the (011) surface of non-polar orthorhombic (Pbcn) ZrO2 (with water at a chemical potential of -1.5 eV from a free molecule's energy at 0 K, lowest termination found) was studied in r2SCAN+rVV10 (remark: this method missed its lab check; the Pbcn crystal isn't quite a minimum), where its surface energy equals 1.66 J/m².

Within r2SCAN+rVV10, the (010) surface of antipolar orthorhombic (Pbca) Hf0.5Zr0.5O2 (long axis a, with water at a chemical potential of -1.5 eV from a free molecule's energy at 0 K, lowest termination found) (remark: this method missed its lab check) is found to have a surface energy of 1.52 J/m².

Within r2SCAN+rVV10, monoclinic P21/c HfO2(-101) (with water at a chemical potential of -1.0 eV from a free molecule's energy at 0 K, lowest termination found) (remark: this method missed its lab check) is found to have a surface energy of 1.13 J/m².